* HfTe4Ti (P2/m): HSE06+D3(BJ) (remark: doubtful: it includes the strain energy of another functional's geometry) formation energy -0.9 eV per atom
* Ba3Cu2Si4 (C2/m): WC (remark: doubtful: it includes the strain energy of another functional's geometry) formation energy -0.4 eV per atom
* Ag4Al3GaS8 (C2): PET-OMAD-S (machine-learned potential) formation energy -0.7 eV per atom
* AgY4 (I4/mmm): SOGGA (remark: doubtful: it includes the strain energy of another functional's geometry) formation energy -0.1 eV per atom
* GeSeTe (P2_1/c): PET-MAD-S 1.6+D3(BJ) (machine-learned potential) formation energy -0.2 eV per atom
* Ge2Li9Si (Immm): LDA formation energy -0.3 eV per atom
* Cu2Se2SiTe2Zn (C2): r2SCAN formation energy -0.3 eV per atom
* RuCo5Cu2 (P-6m2): PBEsol formation energy 0.1 eV per atom